ωB97M-V/SMD//B3LYP-D4 predicts that the aqueous cleavage of the Si-O bond of SiF-O at a corner of the cage Si4O6, whose other corners bear H (a cluster model of SiO2) by F⁻ (3 further explicit waters, etchant at 1 mol/L, associative path) (remark: this method missed its lab check; rough, as its top isn't a saddle) has a gas-phase electronic contribution to ΔG‡ at 25 °C of -17.8 kJ/mol, a continuum solvation component of the Gibbs free energy barrier at 25 °C of -4.9 kJ/mol, a zero-point correction to the Gibbs free energy barrier at 25 °C of 10.5 kJ/mol, a thermal enthalpy correction to ΔG‡ (excluding ZPE) at 25 °C of 0.1 kJ/mol and a −TΔS contribution to ΔG‡ at 25 °C of 55.0 kJ/mol.
ωB97M-V/SMD//B3LYP-D4 gives the aqueous oxidation of the Si-Si bond of SiH(OSiH3)(SiH3)-SiH3 (a cluster model of silicon's native oxide) by peracetic acid (3 further explicit waters, etchant at 1 mol/L, multistep oxidation) (remark: this method missed its lab check) a gas-phase electronic contribution to ΔG‡ at 25 °C of 72.7 kJ/mol, a continuum solvation component of the Gibbs free energy barrier at 25 °C of -44.5 kJ/mol, a zero-point correction to the Gibbs free energy barrier at 25 °C of 1.7 kJ/mol, a thermal enthalpy correction to ΔG‡ (excluding ZPE) at 25 °C of -1.2 kJ/mol and a −TΔS contribution to ΔG‡ at 25 °C of 59.0 kJ/mol.
ωB97M-V/SMD//B3LYP-D4 gives the aqueous cleavage of the Ge-Ge bond of GeHF2-GeH3 (a cluster model of germanium) by HF2⁻ (3 further explicit waters, etchant at 1 mol/L, associative path) (remark: this method missed its lab check; B3LYP-D4 and ωB97M-V disagree, so the saddle may be misplaced; ωB97M-V's barriers for Ge and SiGe are far above those from measured etch rates) a gas-phase electronic contribution to ΔG‡ at 25 °C of 22.5 kJ/mol, a continuum solvation component of the Gibbs free energy barrier at 25 °C of 47.7 kJ/mol, a zero-point correction to the Gibbs free energy barrier at 25 °C of 7.7 kJ/mol, a thermal enthalpy correction to ΔG‡ (excluding ZPE) at 25 °C of -1.1 kJ/mol and a −TΔS contribution to ΔG‡ at 25 °C of 57.0 kJ/mol.
ωB97M-V/SMD//B3LYP-D4 predicts that the aqueous cleavage of the Ge-O bond of GeCl(OH)2-OGeH3 (a cluster model of GeO2) by H3PO4 (3 further explicit waters, etchant at 1 mol/L, associative path) (remark: this method missed its lab check; rough, as its top isn't a saddle) has a gas-phase electronic contribution to ΔG‡ at 25 °C of -56.3 kJ/mol, a continuum solvation component of the Gibbs free energy barrier at 25 °C of 20.4 kJ/mol, a zero-point correction to the Gibbs free energy barrier at 25 °C of 15.1 kJ/mol, a thermal enthalpy correction to ΔG‡ (excluding ZPE) at 25 °C of -6.2 kJ/mol and a −TΔS contribution to ΔG‡ at 25 °C of 69.6 kJ/mol.
ωB97M-V/SMD//B3LYP-D4 gives Si-Si bond cleavage in Si(SiH3)2(OH)-SiH3 (a cluster model of silicon) by F⁻ in aqueous solution (3 further explicit waters, etchant at 1 mol/L, associative path) (remark: this method missed its lab check) a gas-phase electronic contribution to ΔG‡ at 25 °C of -70.5 kJ/mol, a continuum solvation component of the Gibbs free energy barrier at 25 °C of 79.6 kJ/mol, a zero-point correction to the Gibbs free energy barrier at 25 °C of 4.6 kJ/mol, a thermal enthalpy correction to ΔG‡ (excluding ZPE) at 25 °C of -1.2 kJ/mol and a −TΔS contribution to ΔG‡ at 25 °C of 55.5 kJ/mol.
ωB97M-V/SMD//B3LYP-D4 predicts that aqueous silicon–hydrogen bond oxidation in the Si(SiH3)2F–H cluster model of Si with peracetic acid as the oxidizing agent (3 further explicit waters, etchant at 1 mol/L, multistep oxidation) (remark: this method missed its lab check) has a gas-phase electronic contribution to ΔG‡ at 25 °C of 85.5 kJ/mol, a continuum solvation component of the Gibbs free energy barrier at 25 °C of -52.7 kJ/mol, a zero-point correction to the Gibbs free energy barrier at 25 °C of -0.1 kJ/mol, a thermal enthalpy correction to ΔG‡ (excluding ZPE) at 25 °C of -0.3 kJ/mol and a −TΔS contribution to ΔG‡ at 25 °C of 54.8 kJ/mol.
ωB97M-V/SMD//B3LYP-D4 predicts that Si-N bond breaking by H3PO4 (aqueous, SiO_xN_y cluster model Si(OSiH3)2(OH)-NHSiH3) (3 further explicit waters, etchant at 1 mol/L, associative path) (remark: this method missed its lab check; ωB97M-V's Si-N barriers are far below those from measured etch rates) has a gas-phase electronic contribution to ΔG‡ at 25 °C of -66.5 kJ/mol, a continuum solvation component of the Gibbs free energy barrier at 25 °C of 30.8 kJ/mol, a zero-point correction to the Gibbs free energy barrier at 25 °C of 14.1 kJ/mol, a thermal enthalpy correction to ΔG‡ (excluding ZPE) at 25 °C of -2.6 kJ/mol and a −TΔS contribution to ΔG‡ at 25 °C of 63.8 kJ/mol.
ωB97M-V/SMD//B3LYP-D4 predicts that the attack by the O atom of aqueous NH2OH on SiO2 (modeled by the Si(OH)2F-OSi(OH)3 cluster) with rupture of the Si–O bond (3 further explicit waters, etchant at 1 mol/L, associative path) (remark: this method missed its lab check) has a gas-phase electronic contribution to ΔG‡ at 25 °C of -7.9 kJ/mol, a continuum solvation component of the Gibbs free energy barrier at 25 °C of 5.7 kJ/mol, a zero-point correction to the Gibbs free energy barrier at 25 °C of 11.5 kJ/mol, a thermal enthalpy correction to ΔG‡ (excluding ZPE) at 25 °C of -4.5 kJ/mol and a −TΔS contribution to ΔG‡ at 25 °C of 65.5 kJ/mol.
ωB97M-V/SMD//B3LYP-D4 gives the aqueous-phase oxidation of the silicon–germanium bond in SiH2(GeH3)-GeH3 (a model cluster for SiGe) using H2O2 as the oxidant along with NH3 (3 further explicit waters, etchant at 1 mol/L, its parts already together, multistep oxidation) (remark: this method missed its lab check; ωB97M-V's barriers for Ge and SiGe are far above those from measured etch rates) a gas-phase electronic contribution to ΔG‡ at 25 °C of 82.1 kJ/mol, a continuum solvation component of the Gibbs free energy barrier at 25 °C of -57.8 kJ/mol, a zero-point correction to the Gibbs free energy barrier at 25 °C of 8.7 kJ/mol, a thermal enthalpy correction to ΔG‡ (excluding ZPE) at 25 °C of -1.3 kJ/mol and a −TΔS contribution to ΔG‡ at 25 °C of 59.0 kJ/mol.
ωB97M-V/SMD//B3LYP-D4 predicts that the aqueous oxidation of the Si-Si bond of SiH(OSiH3)2-SiH3 (a cluster model of silicon's native oxide) by H2O2 (3 further explicit waters, etchant at 1 mol/L, multistep oxidation) (remark: this method missed its lab check) has a gas-phase electronic contribution to ΔG‡ at 25 °C of -8.4 kJ/mol, a continuum solvation component of the Gibbs free energy barrier at 25 °C of 49.9 kJ/mol, a zero-point correction to the Gibbs free energy barrier at 25 °C of 4.1 kJ/mol, a thermal enthalpy correction to ΔG‡ (excluding ZPE) at 25 °C of -5.1 kJ/mol and a −TΔS contribution to ΔG‡ at 25 °C of 66.5 kJ/mol.
ωB97M-V/SMD//B3LYP-D4 predicts that the aqueous oxidation of the Si-Ge bond of SiH2(OH)-Ge(GeH3)3 (a cluster model of SiGe) by HO2⁻ (3 further explicit waters, etchant at 1 mol/L, multistep oxidation) (remark: this method missed its lab check; ωB97M-V's barriers for Ge and SiGe are far above those from measured etch rates) has a gas-phase electronic contribution to ΔG‡ at 25 °C of 17.5 kJ/mol, a continuum solvation component of the Gibbs free energy barrier at 25 °C of 6.1 kJ/mol, a zero-point correction to the Gibbs free energy barrier at 25 °C of 0.0 kJ/mol, a thermal enthalpy correction to ΔG‡ (excluding ZPE) at 25 °C of -2.0 kJ/mol and a −TΔS contribution to ΔG‡ at 25 °C of 5.5 kJ/mol.
ωB97M-V/SMD//B3LYP-D4 predicts that acid hydrolysis of the Si–N bond in the silicon nitride cluster model Si(OH)3-NH2 by H3O⁺ in aqueous solution (no further explicit waters, etchant at 1 mol/L, associative path) (remark: this method missed its lab check; with so few waters the separated reactants lie too high, so the etchant seems too reactive; ωB97M-V's Si-N barriers are far below those from measured etch rates) has a gas-phase electronic contribution to ΔG‡ at 25 °C of 58.4 kJ/mol, a continuum solvation component of the Gibbs free energy barrier at 25 °C of 14.6 kJ/mol, a zero-point correction to the Gibbs free energy barrier at 25 °C of -5.3 kJ/mol, a thermal enthalpy correction to ΔG‡ (excluding ZPE) at 25 °C of -0.4 kJ/mol and a −TΔS contribution to ΔG‡ at 25 °C of 2.0 kJ/mol.
ωB97M-V/SMD//B3LYP-D4 gives aqueous Si–O hydrolysis (cluster: Si(OSiH3)(OH)2-OSiH3, model for: SiO2, reagent: H2O, assisting species: H3PO4) (3 further explicit waters, etchant at 1 mol/L, associative path) (remark: this method missed its lab check) a gas-phase electronic contribution to ΔG‡ at 25 °C of -55.7 kJ/mol, a continuum solvation component of the Gibbs free energy barrier at 25 °C of 62.2 kJ/mol, a zero-point correction to the Gibbs free energy barrier at 25 °C of 14.5 kJ/mol, a thermal enthalpy correction to ΔG‡ (excluding ZPE) at 25 °C of -7.1 kJ/mol and a −TΔS contribution to ΔG‡ at 25 °C of 73.7 kJ/mol.
ωB97M-V/SMD//B3LYP-D4 gives the aqueous cleavage of the Ga-O bond of Ga(OH)2(H2O)-OSi(OH)3 (a cluster model of a silicate of Ga) by acid hydrolysis with H3O⁺ (3 further explicit waters, etchant at 1 mol/L, hydrolysis) (remark: this method missed its lab check; the metal has fewer neighbors than in many solids, so may react far more easily than its film; the metal may hold too few waters; ωB97M-V's barriers on metals are below measured ones; forms with a further bridge, which can be much lower, were left out) a gas-phase electronic contribution to ΔG‡ at 25 °C of -30.7 kJ/mol, a continuum solvation component of the Gibbs free energy barrier at 25 °C of 61.3 kJ/mol, a zero-point correction to the Gibbs free energy barrier at 25 °C of -3.5 kJ/mol, a thermal enthalpy correction to ΔG‡ (excluding ZPE) at 25 °C of -3.2 kJ/mol and a −TΔS contribution to ΔG‡ at 25 °C of 6.9 kJ/mol.
ωB97M-V/SMD//B3LYP-D4 predicts that Si-Ge bond breaking by HF2⁻(aq) in SiGe modeled as a Si(GeH3)3-GeH3 cluster (3 further explicit waters, etchant at 1 mol/L, associative path) (remark: this method missed its lab check; ωB97M-V's barriers for Ge and SiGe are far above those from measured etch rates) has a gas-phase electronic contribution to ΔG‡ at 25 °C of -19.3 kJ/mol, a continuum solvation component of the Gibbs free energy barrier at 25 °C of 63.3 kJ/mol, a zero-point correction to the Gibbs free energy barrier at 25 °C of 1.1 kJ/mol, a thermal enthalpy correction to ΔG‡ (excluding ZPE) at 25 °C of 2.0 kJ/mol and a −TΔS contribution to ΔG‡ at 25 °C of 51.5 kJ/mol.
ωB97M-V/SMD//B3LYP-D4 gives the GeH2(OH)-SnH3 + CH3C(O)OOH reaction in water (Ge-Sn bond oxidation, cluster model of GeSn) (3 further explicit waters, etchant at 1 mol/L, one-step oxidation) (remark: this method missed its lab check; B3LYP-D4 and ωB97M-V disagree, so the saddle may be misplaced; probably too high, as this functional overestimates saddles with a long O-O bond) a gas-phase electronic contribution to ΔG‡ at 25 °C of 71.1 kJ/mol, a continuum solvation component of the Gibbs free energy barrier at 25 °C of 0.3 kJ/mol, a zero-point correction to the Gibbs free energy barrier at 25 °C of 0.4 kJ/mol, a thermal enthalpy correction to ΔG‡ (excluding ZPE) at 25 °C of 1.9 kJ/mol and a −TΔS contribution to ΔG‡ at 25 °C of 49.6 kJ/mol.